According to rev-vdW-DF2, the reaction CH2OH* → HCHO* + H* on Si-terminated ZrSi2(021) (axes c < a < b) has a breaking O-H bond distance at the TS of 1.37 Å, a magnitude of the TS imaginary frequency with the slab atoms held fixed of 1294 cm-1, a transition-state net Bader charge of the adsorbate of -1.08 e and a ZPE difference between transition state and initial state of -0.20 eV.
At the rev-vdW-DF2 level, H loss from adsorbed CH3CH(CH3)OH to give CH3CH(CH3)O* and H* on Ir(111) after preadsorption of 1.9 C5H5 per nm² (slab cell with a surface area of 1.61 nm²) (remark: the layer has a lower arrangement that the search missed) shows a breaking O-H bond distance at the TS of 1.44 Å, a magnitude of the TS imaginary frequency with the slab atoms held fixed of 907 cm-1, a transition-state net Bader charge of the adsorbate of -0.25 e and a ZPE difference between transition state and initial state of -0.18 eV.
At the rev-vdW-DF2 level, H2O* dissociation to OH* + H* on C2H5/Ru(0001) with 5.9 C2H5 species/nm² (slab cell with a surface area of 1.02 nm²) shows a breaking O-H bond distance at the TS of 1.41 Å, a magnitude of the TS imaginary frequency with the slab atoms held fixed of 1096 cm-1, a transition-state net Bader charge of the adsorbate of -0.36 e and a ZPE difference between transition state and initial state of -0.16 eV.
At the rev-vdW-DF2 level, the reaction H2O* → OH* + H* on Mo(321) precovered with 9.0 CO per nm² (1.11 nm² cell) (remark: the layer has a lower arrangement that the search missed; the layer rearranges into a higher form than its reference, and a lower one may exist; the search may have missed a lower arrangement of the layer) shows a breaking O-H bond distance at the TS of 1.39 Å, a magnitude of the TS imaginary frequency with the slab atoms held fixed of 1310 cm-1, a transition-state net Bader charge of the adsorbate of -0.40 e and a ZPE difference between transition state and initial state of -0.22 eV.
According to rev-vdW-DF2, the surface reaction HCOOH* + F* ⟶ HCOO* + HF* on the Pt(111) slab has a breaking O-H bond distance at the TS of 1.38 Å, a H–F distance in the transition state, forming bond of 1.03 Å, a magnitude of the TS imaginary frequency with the slab atoms held fixed of 61 cm-1 and a transition-state net Bader charge of the adsorbate of -0.53 e.
According to rev-vdW-DF2, the elementary step H2O* → OH* + H* on the Rh(111) surface precovered by 2.5 Me-amd nm⁻² (1.57 nm² cell, Me-amd: N,N'-dimethylacetamidinate) has a breaking O-H bond distance at the TS of 1.52 Å, a magnitude of the TS imaginary frequency with the slab atoms held fixed of 910 cm-1, a transition-state net Bader charge of the adsorbate of -0.34 e and a ZPE difference between transition state and initial state of -0.16 eV.
At the rev-vdW-DF2 level, CCOH* → CCO* + H* on η2-CuAl(001) (Al/Cu-terminated, axis convention b < c < a) shows a breaking O-H bond distance at the TS of 1.43 Å, a magnitude of the TS imaginary frequency with the slab atoms held fixed of 1303 cm-1, a transition-state net Bader charge of the adsorbate of -2.53 e and a ZPE difference between transition state and initial state of -0.20 eV.